SnSTe (space group P3m1), two-dimensional structure, number of layers: 2
functional: rev-vdW-DF2
work function φ: 5.72 eV

InGa2Al2As5 (010) (space group Cm), thickness t = 8.2 Å
functional: PBE0@PBE
electron affinity (EA): 3.41 eV

tantalum digermanide (space group P6222)
functional: SCAN
remark: doubtful: it includes the strain energy of another functional's geometry
ΔE_f: -0.24 eV/atom

ZrSSe (space group P-3m1), two-dimensional structure, number of layers: 2
functional: r2SCAN meta-GGA
electron affinity (EA): 5.26 eV

AlTaN2O (space group Cc), neutral N monovacancy (VN) (next to 1 Al and 2 Ta), 40-atom supercell, referenced to the pure elements
functional: SevenNet-0 (machine-learned potential)
E_f: 4.85 eV

chromium thiobromide (space group Pmmn), two-dimensional structure, 1 ML
functional: GGA-PBE
net magnetization: 1.00 μB per atom

ordered Hf0.25Ti0.75Si2 (space group C222)
functional: GGA-PBE
volume per atom: 14.7 Å³/atom

BiSbTe3, two-dimensional structure
functional: GGA-PBE
electron affinity (EA): 4.16 eV

zinc-blende GaN (space group F-43m)
functional: GGA-PBE
computed band gap E_g: 1.89 eV
experiment: band gap = 3.3 eV (zincblende, 0 K)

Al2PAs (space group P3m1), (11-20) surface, 7.9 Å film
functional: DFT-LDA
electron affinity (EA): 3.97 eV

rutile zinc(II) fluoride (space group P42/mnm), neutral Zn monovacancy (VZn), F-rich limit, 24-atom supercell
functional: r2SCAN+D3(BJ)
remark: doubtful: it includes the strain energy of another functional's geometry
E_f: 0.93 eV

SnGeSi8 (space group R3m), neutral Si vacancy (site 8 of 8), 30-atom cell, from the pure elements
functional: r2SCAN meta-GGA
remark: doubtful: it includes the strain energy of another functional's geometry
E_f: 3.32 eV